[r²SCAN molecular dynamics] hydroxylated α-Al2O3(0001), with 15.3 bridging OH per nm², then modified (added HF: 0.7 per nm²), recoil ejection of F from the surface, kick along the outward normal to the F atom, which has 2 F-Al bonds to the surface and lies 3.22 Å below the highest atom, 1.37 nm² cell at 0 K, one trajectory after a recoil of 9.583 eV: upward displacement of the F atom at 46.32 fs = 3.58 Å, upward displacement of the F atom at 53.54 fs = 4.02 Å
[r²SCAN+rVV10//rev-vdW-DF2] Ir(CH2CH)(C2H4)* dissociation into Ir(C2H4)* and CH2CH* on Ir(100) (remark: this method puts whole depositions too far uphill): reaction energy with each species adsorbed separately = -0.27 eV
[hybrid DFT (HSE06)] O vacancy near the SiO2/polar-Al0.25Ga0.75N interfaces, 4.4 Å into the amorphous SiO2 from interface 1, the metal face, (0001), of Al0.25Ga0.75N against SiO2, at a site bonded to 2 Si (remark: one site in one model): net spin polarization N↑ − N↓ in charge state 0 = 0.00 Bohr magnetons, shortest Si–Si internuclear distance across the vacancy with defect charge q = 0 = 2.40 Å
[DFT (PBEsol)] pristine W(110) slab, band of the W-O stretch of O bonded to C and W (mixed with the symmetric W-C stretch of C bonded to O, Ru and two W; one mode per cell) at the reacting site after the step Ru(dmbd)(CO)3 → Ru(dmbd)(CO)2* + CO* (dmbd = 2,3-dimethylbutadiene), 1.1 nm² cell (remark: the product may have lower forms): bond length averaged over the stretching bonds = 2.105 Å
[hybrid DFT (HSE06)] baddeleyite (ZrO2), complex formed by a Ga dopant on a Zr site and a N dopant on an O site, charge -1, spin 1/2, on the O site with 3 Zr at a mean 2.09 Å, about C1 symmetry, nucleus: Zr with 6 O at 2.04 to 2.27 Å and 1 N at 2.20 Å, 2.2 Å from the atom with the most spin (remark: this charge is never the stable one; the isotropic part lacks core polarization): ⁹¹Zr anisotropic hyperfine coupling constant b (A∥ = a + 2b) = -1.07 MHz
[r²SCAN ΔSCF] ordered Hf0.5Zr0.5O2 (space group Pc), complex formed by an Al dopant on a Hf site and an Y dopant on a Hf site, polar orthorhombic phase, Hf and Zr in alternate (001) planes, charge -2, atom: Y with 7 O at 2.16 to 2.45 Å, part of the defect (remark: such values missed their lab check, which had only other elements): Y 3d core-level binding energy shift relative to substitutional Y on the Hf site in charge state -1 = -0.04 eV, initial-state contribution to the Y 3d core-level shift relative to substitutional Y on the Hf site in charge state -1 = -0.02 eV, Y 3d XPS shift due to final-state effects (referenced to yttrium substituting for hafnium in the -1 charge state) = -0.02 eV
[r²SCAN+rVV10//rev-vdW-DF2] surface reaction TiBr4* → TiBr3* + Br* on aluminum-terminated Al3Ti(110) precovered with 7.1 CH3/nm², 1.4 nm² cell (remark: the same calculation in rev-vdW-DF2 missed its lab check on clean surfaces' barriers; the layer has a lower arrangement that the search missed; the search may have missed a lower arrangement of the layer; the layer is metastable; getting through the layer probably has a higher barrier; it binds differently on the clean surface; the clean surface's value is doubtful): difference in gas-referenced transition-state energy between the covered and clean surfaces (covered − clean) = 2.79 eV
[HISS] wurtzite GaN (space group P63mc), complex formed by an As dopant on a N site and the N self-interstitial, net spin 0 μB at charge +1 and 1 μB at charge 0, in a metastable form at charge +1 (remark: the pair isn't bound at some charges; this method missed its lab check): trap level E_t − E_v (0/+) = 1.76 eV, trap depth E_c − E_t (0/+) = 2.30 eV
[DD-r²SCAN + one-dimensional multiphonon theory with HSE06 coupling] diamond cubic Si, complex formed by substitutional As and interstitial F, net spin 0 μB at charge +2 and 1 μB at charge +1 (remark: one charge is never the lowest (negative U); the pair isn't bound at some charges; such values missed their lab check badly, and real capture can be far faster): hole trapping cross-section at 300 K, direct multiphonon mechanism, trap charge +1 before capture = 1.3e-18 cm²
[BEEF-vdW + harmonic transition-state theory on rescaled rev-vdW-DF2 geometries and vibrations] inward diffusion of F at the stepped Rh(211) surface, 1.4 F atoms/nm², from its most stable site on the surface to that up to 2.15 Å deep (remark: not checked against measurements; the saddle leads to a state with a displaced host atom): log₁₀[k(200 °C)/s⁻¹] = -30.2, log₁₀[k(300 °C)/s⁻¹] = -22.8, log₁₀[k(400 °C)/s⁻¹] = -17.6
[HSE06-D3(BJ)//r²SCAN+rVV10] amorphous SiO2 surface with 4.1 OH groups per square nanometer, reaction (O)2Si(SiCl3)Cl* + H2O → (O)2Si(SiCl3)(OH)* + HCl (co-reactant's ligand exchange; following O-H* + Si2Cl6 → O-Si(SiCl3)Cl2* + HCl and then O-H* + O-Si(SiCl3)Cl2* → (O)2Si(SiCl3)Cl* + HCl; the grafted Si is bonded to two O of the surface; SiCl3 = trichlorosilyl), 1.45 nm² cell (remark: one patch of a glass that a learned potential made): calculated thin-slab band gap including surface states before the reaction = 6.47 eV, slab HOMO energy vs. vacuum before reaction = -8.29 eV, E_LUMO − E_vac of the slab before reaction = -1.82 eV, calculated transition-state bandgap of the thin slab with surface states included = 5.61 eV, calculated E_gap (thin slab, incl. surface states, after reaction, any gas product removed) = 6.30 eV, highest occupied level of the slab relative to the vacuum level after the reaction and removal of any gaseous product = -8.26 eV
[r²SCAN+rVV10] S/Cu(100) with 11.8 S atoms nm⁻² adsorbed on the originally clean surface, 1.01 nm² cell (remark: a rebuilt layer, which a real surface needn't reach; from a provisional projection): ICOHP_avg(S–Cu) for introduced S bound to 6 Cu (the highest of them more than 0.6 Å above that S) = -1.52 eV, avg. S-Cu ICOBI bond order (added S bonded to 6 Cu, ≥1 of them over 0.6 Å above it) = 0.20
[DFT (r2SCAN)] beta-Ga2O3 (space group C2/m), complex formed by a S dopant on an O site and the Ga self-interstitial, charge +3, on the Ga site with 4 O at 1.84 to 1.87 Å and the O site with 3 Ga at 1.84 to 1.94 Å, atom: O with 4 Ga at 1.90 to 2.15 Å, 1.9 Å from the defect: ground-state q_Bader(O) = -1.30 e, change in O Bader charge relative to the perfect crystal = 0.00 e
[DFT (r2SCAN)] vanadium at the Σ11 (332)[1-10] symmetric tilt boundary of body-centered cubic Mo, most stable site, one solute atom per 0.93 nm²: d_min(V-Mo) at the V solute = 2.51 Å, Bader charge of the V solute = 0.74 e, Voronoi volume V_V of solute V = 15.0 Å3
[PBEsol ΔSCF on r²SCAN+rVV10 geometries] La2O3(0001) (hexagonal, hydroxylated, 10.0 OH/nm²), O atom (in C4H10AlO; bonded to C and Al, and to La of the surface; accepting 2 H bonds from O) of the adsorbed product of the step O-H* + AlMe2(OiPr) → O-AlMe(OiPr)* + CH4, coverage 0.83 per nm² (remark: its lab check passed, but had no case like this; one of several forms of this termination; the surface is metastable, as it has a lower form; the product may have lower forms; a little less sure, as it converged slowly): O 1s core ionization energy (relative to the vacuum level of the surface with no adsorbate, calibrated using one experimental peak) = 535.12 eV
[DFT (r2SCAN)] amorphous indium gallium oxide with an atomic In:Ga ratio of 2:1, O atom (bonded to 3 In and 1 Ga at 2.09 to 2.27 Å), defect-free, quenched sample 5 (remark: such values missed their lab check; a learned potential made the glass): C_Q (e²qQ/h) of ¹⁷O = 2.53 MHz, EFG tensor asymmetry = 0.52